| Crystal | Space group | System | Theory | Remark | Result | experiment |
|---|---|---|---|---|---|---|
| GeSi3H | - | isolated sheet, F substituted for the outermost H atoms | HSE06@PBE | - | E_vac − E_VBM 7.17 eV | - |
| MgH4ZnO4 | P2/m | isolated sheet, 1 ML | r2SCAN+D3(BJ) | doubtful: it includes the strain energy of another functional's geometry | formation enthalpy -1.54 eV per atom | - |
| Al2CS(11-20) surface | R3m | 3.5 Å thick film | HSEsol | - | calculated bandgap 2.69 eV | - |
| ordered Sc0.5Al0.5N | Cm | neutral v_{Sc} (site 3 of 3), 36-atom supercell | r²SCAN | - | average outward relaxation of the first-neighbor shell around the defect 0.105 angstrom; max. displacement of host atoms 0.139 angstrom | - |
| WMoSe2Te2 | P3m1 | neutral Te_{Se} (next to 3 Mo), 24-atom supercell | HSE | - | calculated max. energy gap near E_F 1.021 eV; calculated highest occupied to lowest unoccupied eigenvalue gap 1.021 eV | - |
| berndtite (SnS2) | P-3m1 | Ga_{Sn}, 1/9 substitution | PBE+D3(BJ) | - | calculated max. energy gap near E_F 1.024 eV; calculated highest occupied to lowest unoccupied eigenvalue gap 0.000 eV | undoped SnS2 (berndtite, P-3m1): band gap 2.1 eV |
| ordered Hf0.5Zr0.5O2(001) surface | P21 | 10.4 Å thick film | PET-OMAD-S (machine-learned potential) | - | γ_surf 2.26 J/m2 | - |
| InGaO2 | R3m | sheet, 1 layer | LDA | - | cleavage energy E_cl 0.39 J/m2 | - |